Calculated properties

CoAg2Cu [P3m1] by MACE-MPA-0 (machine-learned potential) -> shear modulus (Hill average) 36.06 GPa, Young's modulus (Hill average) 97.65 GPa, elastic constant C11 180.1 GPa, elastic constant C12 103.5 GPa, elastic constant C13 66.80 GPa, elastic constant C33 174.2 GPa
LaAgS2O8 [P-3m1] by GGA-PBEsol (remark: doubtful) -> hole mass (harmonic mean over directions) 3.975 m_e
Ca2Mg3La [P4/mmm] by HSE06 -> density of states within about 0.2 eV of the Fermi level 0.798 states/eV per atom
Ba2LaN2 [C2/m] by vdW-DF2 -> computed band gap 0.00 eV